Computed values

CuCrS2 in R-3m (-1% uniaxial strain along [0001]) was studied in MACE-MPA-0 (machine-learned potential), where its strain energy Es equals 1.275 meV per atom and its tension-positive uniaxial stress equals -2.179 GPa. Within DFT-PBEsol, trigonal HgCdMgS3 in P3m1, trigonal is found to have a stiffness matrix element C13 of 42.18 GPa, a stiffness matrix element C33 of 91.31 GPa, a stiffness matrix element C44 of 14.83 GPa, an isotropic Poisson ratio (VRH) of 0.370, a polycrystalline longitudinal elastic wave velocity vl of 4.082 km s⁻¹ and a transverse elastic wave velocity in the polycrystal of 1.855 km s⁻¹. Within PET-OMAD-S (machine-learned potential), tetragonal Ga3P2As in P-4m2, tetragonal is found to have a cell volume per atom of 20.9 Å^3/atom. tetragonal MnPtCoFe5 in P4/mmm, tetragonal was studied in SevenNet-0 (machine-learned potential), where its stiffness matrix element C11 equals 233.7 GPa, its stiffness matrix element C12 equals 244.8 GPa, its stiffness matrix element C13 equals 156.4 GPa, its stiffness matrix element C33 equals 216.9 GPa and its stiffness matrix element C44 equals 84.02 GPa.